r²SCAN+rVV10 predicts that the reaction O-H* + SiMe3(NMe2) → O-SiMe2(NMe2)* + CH4 (first ligand exchange) on OH-terminated amorphous SiO2 (4.1 OH/nm²) (1.45 nm² surface cell) (remark: one patch of a glass that a learned potential made) has a length of the newly formed Si-O bond in the product of 1.69 Å.